First-principles data

When Cu solute atom at the [001] symmetric tilt Σ5 (310) grain boundary in face-centred cubic Ir (one segregated atom for every 0.94 nm² of boundary) is calculated with DFT (r2SCAN) (remark: this method missed its lab check), the ΔE_seg for the most stable segregation site, bulk Ir substitutional reference (negative = attractive) is -0.23 eV.